Simulation summary

* L10 NiPt (P4/mmm): DFT-PBEsol lattice parameter a 2.682 Å, unit-cell edge length c 3.567 Å, mass density 16.43 g/cc, ⟨dNN⟩ 2.603 Å, min. internuclear distance 2.603 Å
* zinc-blende CdS (F-43m), (110) surface, 8.4 Å film: PET-OMAD-S (machine-learned potential) surface energy σ 0.41 J m-2
* BaFe2S3 (Cmcm), (110) surface, 6.6 Å film: DFT-PBEsol (remark: doubtful) surface energy σ 0.41 J m-2
* TaWMo4P6 (Pmm2), neutral phosphorus monovacancy (V_P) (site 3 of 4), 24-atom supercell, referenced to the pure elements: DFT-PBEsol defect formation energy 3.50 eV
* Mn2FeSn(100) surface (Ama2), film thickness 6.3 Å: RPBE net magnetization 2.18 Bohr magnetons per atom
* RhCuAl4 (I422), (100) surface, 6.0 Å film: DFT-PBE work function φ 4.43 eV
* Pb2SSe(110) surface (P4/mmm), film thickness 12.2 Å: DFT (r2SCAN) valence band maximum below the vacuum level 4.66 eV
* LaYCl6 (P-6): WC (remark: doubtful: it includes the strain energy of another functional's geometry) ΔH_mix relative to LaCl3 (P63/m) and YCl3 (P63/m) -7.964 meV per atom
* L10 MnGa(110) surface, film thickness 7.7 Å: DFT-PBE (remark: doubtful) degree of spin polarisation around EF -2.81 %
* SrCu4As2 (R-3m): optB88-vdW density of states within about 0.4 eV of the Fermi energy 0.208 states/eV per atom
* FeCo2NiB2 (Cm), Cr substituting for Fe, 1 in 6: DFT-PBEsol lattice parameter a 6.922 Å, lattice parameter b 4.167 Å, unit-cell edge length c 4.946 Å, mean dopant-site bond length (CN = 15) 2.448 Å, volume change per atom 0.063 %
* SrAlSi (P-6m2), (11-20) surface, 8.5 Å film: DFT (r2SCAN) density of states within about 0.2 eV of the Fermi energy 0.432 states/eV per atom
* CoPt2Ni(110) surface (Pmmm), film thickness 4.3 Å: DFT-PBEsol surface energy σ 2.07 J m-2
* TaNbP2(100) surface (Imm2), film thickness 6.7 Å: DFT-PBE ⟨dNN⟩ 2.464 Å, distance between the top and bottom atomic planes of the slab 5.273 Å, min. internuclear distance 2.396 Å
* MnBiSbTe4 (R3m), 2D form, 2-layer-thick film: PBE+D3(BJ) valence band maximum below the vacuum level 4.38 eV
* InAg3(100) surface (I4/mmm), film thickness 4.2 Å: DFT-PBE work function φ 4.17 eV
* ScInGa2B4N8 (C2): PET-OMat-S (machine-learned potential) volume per atom 9.0 Å3/atom
* MgZn4O5 (Imm2): r2SCAN+D3(BJ)-ATM volume per atom 11.7 Å3/atom
* zinc-blende InSb (F-43m), (110) surface, 4.6 Å film: DFT (r2SCAN) surface energy σ 0.37 J m-2
* WMoSe2Te2 (P3m1), neutral tellurium monovacancy (V_Te) (next to 3 Mo), 24-atom supercell: r2SCAN+rVV10 average outward displacement of the defect's nearest neighbors -0.054 Å, maximum displacement of a host atom from its unrelaxed position 0.081 Å
* VCoCuAl(110) surface (P4mm), film thickness 3.9 Å: SevenNet-l3i5 (machine-learned potential) surface energy σ 1.96 J m-2
* Ag2In3 (P-3m1): DFT-PBEsol density of states within about 0.2 eV of the Fermi energy 0.395 states/eV per atom
* alpha-Co (P63/mmc), substitutional manganese atom (Mn_Co), 1 out of 36: DFT (r2SCAN) (remark: doubtful: it includes the strain energy of another functional's geometry) substitutional energy 0.34 eV
* Cs3BrI2 (Cmmm), neutral cesium monovacancy (V_Cs) (next to 4 Br, 6 Cs and 4 I), 24-atom supercell, referenced to the pure elements: SevenNet-0+D3(BJ) (machine-learned potential) defect formation energy 2.80 eV